With DFT (PBE), we obtain for a substitutional Ta impurity at the Nb site (Ta$_\text{Nb}$) in NbC (#139) (doped at 1 in 16, biaxially strained by +0.75% in the (001) plane) a unit-cell parameter a of 3.189 angstrom, a lattice constant c of 4.467 angstrom, a mean dopant-site bond length (CN = 6) of 2.237 angstrom and a ΔV$_{atom}$/V$_{atom}$ of 0.011 %.
Calculations on a substitutional Si impurity at the As site (Si$_\text{As}$) (site 1 of 3) in Ga$_{2}$PAs (#6) (1 out of 6) with r2SCAN meta-GGA yield a unit-cell parameter a of 6.836 angstrom, a b-axis lattice constant of 3.890 angstrom, a lattice constant c of 9.656 angstrom, a mean dopant-site bond length (CN = 4) of 2.391 angstrom and a ΔV$_{atom}$/V$_{atom}$ of -0.259 %.
Calculations on the (001) monoclinic ZrO$_{2}$ surface (#14) (slab thickness = 5.3 Å) with rigid-ion Morse (force field) yield an E$_{surf}$ of 2.24 J m-2. Experiment gives ZrO2 (monoclinic, P21/c) a mean surface energy of 3.4 J/m² (surface enthalpy, anhydrous surface, averaged over facets, calorimetry on nanoparticles).
With DFT-LDA, we obtain for the (001) VTi$_{2}$C$_{3}$ surface (#71) (slab thickness = 4.5 Å) a DOS within ~0.2 eV of E$_{F}$ of 0.548 states/eV per atom.
Calculations on an isolated sheet of HgSnSe$_{2}$ (#8) (thickness 1 layer) with HSE06@PBE yield a calculated direct gap E$_{g}$,dir of 2.218 eV.
Calculations on Na$_{4}$OBr$_{2}$ (#139) with DFT-LDA yield a calculated widest DOS gap near the Fermi level E$_{F}$ of 2.085 eV and a calculated HOMO-LUMO gap of 2.085 eV.
With DFT (PBEsol), we obtain for HfSiC$_{2}$ (#160) a unit-cell parameter a of 3.279 angstrom and a lattice constant c of 16.69 angstrom.
Calculations on a neutral missing N atom (V$_\text{N}$) (next to 1 Ga and 3 In) in GaInN$_{2}$ (#156) (36 atoms per supercell, pure elements as reference) with PET-OMat-S+D3(BJ) (machine-learned potential) yield a ΔE$_{f}$ of 1.12 eV.
Calculations on IrMn$_{3}$ (#194) with DFT (PBE) yield a DOS within ~0.2 eV of E$_{F}$ of 1.035 states/eV per atom.
Calculations on an isolated sheet of WSTe with vdW-DF-cx (remark: doubtful) yield an EA of 3.24 eV.
With PET-OMat-S (machine-learned potential), we obtain for Rh$_{5}$Ru (#12) a K$_{0}$ of 253 GPa.
With rVV10, we obtain for the (0001) SnGe surface (#166) (film thickness: 7.1 Å, termination: H) an IP of 4.72 eV.
With DFT (PBE), we obtain for NbAlO$_{4}$ (#36) a ΔE$_{f}$ of -2.62 eV per atom.
Calculations on Al$_{2}$GaLa$_{2}$As (#44) with MACE-MPA-0 (machine-learned potential) yield a K$_{0}$ of 69 GPa.
With DFT (PBEsol), we obtain for the (100) surface of ε-Cu3Sn (Pmmn) (4.3 Å film) an E$_{surf}$ of 1.09 J m-2.
With PBE+D3, we obtain for the (010) surface of Au2S3 (Fdd2) (3.6 Å film) an IP of 5.82 eV.
With TASK, we obtain for a neutral missing Cd atom (V$_\text{Cd}$) (site 3 of 3) in Zn$_{3}$Cd$_{3}$S$_{4}$Se$_{2}$ (#156) (supercell of 36 atoms) (remark: doubtful) a net spin magnetic moment per cell of 0.221 μB and a maximum site-projected spin moment of 0.047 μB.
With PET-OMAD-S (machine-learned potential), we obtain for TiNbGeSi3 (C2) a minimum optical phonon frequency ω$_{min}$ at the Γ point (imaginary modes negative) of 151.0 cm-1.
With DFT-LDA, we obtain for an isolated sheet of ZrSe$_{3}$ (#11) (2-layer) an IP of 5.49 eV.
With DFT (PBE), we obtain for Al substituting for Si (site 2 of 4) in SiO2 (P1) (1 in 8) a net spin magnetic moment per cell of 1 μB and a maximum site-projected spin moment of 0.207 μB.
Calculations on a substitutional Sn impurity at the Sb site (Sn$_\text{Sb}$) in Ti$_{4}$Sb$_{3}$ (#220) (1 out of 12) with optB88-vdW yield a DOS within ~0.4 eV of E$_{F}$ of 0.915 states/eV per atom.
With DFT (PBEsol), we obtain for Sn$_{2}$HfGeSi$_{2}$N$_{8}$ (#6) a mass density of 5.762 g/cc, a ⟨d$_{NN}$⟩ of 1.845 angstrom, a unit-cell parameter a of 8.123 angstrom, a b-axis lattice constant of 3.178 angstrom, a lattice constant c of 8.301 angstrom and a lattice angle β of the conventional cell of 118.0 °.
Calculations on a substitutional In impurity at the Cd site (In$_\text{Cd}$) (next to 4 Te) in Cd$_{2}$Mg$_{2}$STe$_{3}$ (#25) (1 out of 8) with r2SCAN meta-GGA (remark: doubtful) yield a substitution energy E$_{sub}$ of 1.06 eV.
With PET-OMAD-S (machine-learned potential), we obtain for Ta (#229) a Hill shear modulus of 25.75 GPa, a Young's modulus (Voigt–Reuss–Hill average) of 73.69 GPa, an elastic stiffness c11 of 205.3 GPa, an elastic stiffness c12 of 163.4 GPa and an elastic stiffness c44 of 29.54 GPa. As measured, it has a shear modulus of 68.6 GPa (bcc), a Young's modulus of 186 GPa (wire), a C11 of 267 GPa (bcc), a C12 of 161 GPa (single crystal, 300 K) and a C44 of 82.5 GPa (single crystal).